LDA (VWN) run on SnAu2Sc2Ge (P-4m2) (remark: doubtful: it includes the strain energy of another functional's geometry) finished: ΔH_mix relative to ScAuSn (F-43m) and ScAuGe (F-43m) = 13.42 meV per atom